Calculated properties

r²SCAN gives the (100) surface of CoCuGe2 (Pmn21) (7.0 Å film) a work function of 4.6 eV.